compound & space group & case & functional & remark & result \\
\hline
HfTa$_{2}$VC$_{3}$ & R3m, no. 160 & +2% biaxial strain in the (0001) plane & r2SCAN & - & unit-cell parameter a 3.182 Å; lattice parameter c 29.83 Å; ρ 11.95 g/cm^3; average nearest-neighbor distance ⟨d$_{NN}$⟩ 2.179 Å; shortest Ta–X distance (X in the first shell) 2.231 Å; first-shell Ta bond distance (max.) 2.330 Å \\
H$_{8}$TiN$_{2}$F$_{6}$ & P$\bar{3}$m1, no. 164 & - & rev-vdW-DF2 & doubtful & hole conductivity effective mass (directional harmonic mean) 5.103 m_0 \\
Ga$_{2}$Al$_{2}$BAs$_{5}$ & R3m, no. 160 & - & HSE06 & - & calculated energy gap 0.91 eV \\
C3I3P3 & R-3c & at 3 GPa & rVV10 & - & calculated energy gap 1.13 eV \\
YSc$_{2}$ZnN & P4/mmm, no. 123 & - & MACE-MPA-0 (machine-learned potential) & - & stiffness matrix element C44 65.52 GPa; Poisson's ratio (Voigt–Reuss–Hill average) 0.235; longitudinal acoustic velocity (polycrystalline average) 6.159 km s⁻¹; isotropic aggregate V$_{S}$ 3.625 km s⁻¹; elastic-constant Debye temperature T$_{D}$ 452.0 K \\
ordered Sn$_{0.375}$Si$_{0.625}$C & P3m1, no. 156 & on the lattice of Ge3Si5C8 & HSE06 & - & calculated energy gap 0.00 eV \\
Y3PdNiCuSi3 & P-6 & -2.4% biaxial strain in the (0001) plane & r²SCAN+rVV10 & - & volume 17.0 Å³/atom \\
C6H5FN2 & P-1 & at 1.5 GPa & rVV10 & doubtful & hole conductivity effective mass (directional harmonic mean) 4.317 m_0 \\
HfRh$_{4}$In$_{2}$Si & P4/mmm, no. 123 & +2% biaxial strain in the (001) plane & PBEsol & - & volume 15.6 Å³/atom \\
EuMnAlIn$_{2}$ & P4/mmm, no. 123 & - & optB86b-vdW+U & - & volume 23.4 Å³/atom \\
Rb$_{2}$AgRhF$_{6}$ & Fm$\bar{3}$m, no. 225 & - & HSE06 & - & volume 16.9 Å³/atom \\
Ge$_{5}$H$_{10}$N$_{2}$Te$_{2}$ & C2/c, no. 15 & at 6 GPa & N12 & - & calculated minimum direct band gap 1.828 eV \\